Calculated properties

When Mo₂SSe₂Te (space group P3m1, No. 156) (P3m1 order with 31% unlike pairs) is calculated with SCAN, the theoretical band gap is 0.39 eV.
We ran DFT-HSE06 on ZrSnS₃Se (space group P3m1, No. 156) (-2.4% biaxial strain in the (0001) plane) and found that its theoretical band gap is 0.81 eV.